We ran r2SCAN+rVV10 on silicon monoselenide(100) (Fm-3m, No. 225) and found that its ionization potential is 3.80 eV.
When CoGeAs (P21/c, No. 14) is calculated with r2SCAN meta-GGA, the volume per atom is 15.1 A^3/atom.
When Rb3BS3 (P21/c, No. 14) is calculated with r2SCAN meta-GGA, the crystallographic density Dx is 2.85 g/cm3, the formation energy ΔEcp relative to the most competing phases is -117 meV atom⁻¹ and the energy of cohesion is 3.69 eV atom⁻¹.
When chalcopyrite cadmium tin arsenide is calculated with r2SCAN meta-GGA, the bulk modulus B is 55 GPa.
We ran diffusion Monte Carlo on cohesion (with LDA's fixed nodes, against r2SCAN+rVV10) on SbAsSe3 (P21/c, No. 14) and found that its ΔE_coh (DMC − DFT) is -0.12 eV atom⁻¹.
We ran r2SCAN meta-GGA on Bi5Fe2O12(100) (C2/m, No. 12) and found that its work function φ is 4.36 eV.
We ran r2SCAN meta-GGA on Mg2RhCu3(10-17) (R-3m, No. 166) and found that its surface formation energy is 1.54 J/m².
When Y3Cu2(101) (Cmmm, No. 65) is calculated with r2SCAN meta-GGA, the work function φ is 3.34 eV.